First-principles data

GGA-PBEsol gives the (11-20) facet of SnGeSTe in R3m (8.2 Å thick layer) an average distance from each atom to its closest neighbor of 2.576 Å, an extent of the slab's atomic coordinates along the surface normal of 6.352 Å and a minimum interatomic distance of 2.443 Å.

GGA-PBEsol gives a two-dimensional structure of GaAlTeSe an average distance from each atom to its closest neighbor of 2.511 Å, a thickness d from the bottommost to the topmost atom of 4.942 Å, a lattice parameter along the a axis of 3.902 Å, a unit-cell parameter b of 6.760 Å, an average distance from Al to its 4 nearest neighbors of 2.528 Å and an average distance from Ga to its 4 nearest neighbors of 2.566 Å.

GGA-PBEsol predicts that the (0 1 0) facet of ordered Sb₂Se₀.₅Te₂.₅ in Cm (8.5 Å thick layer) has an average distance from each atom to its closest neighbor of 2.754 Å, an extent of the slab's atomic coordinates along the surface normal of 8.481 Å and a minimum interatomic distance of 2.570 Å.

GGA-PBEsol gives a (010) film of ScInN2 (about 9 Å thick, with Al for the outermost Sc) an average distance from each atom to its closest neighbor of 2.163 Å, a thickness d from the bottommost to the topmost atom of 6.847 Å and a distance from a substituted site to the nearest host atom in the film of 1.993 Å.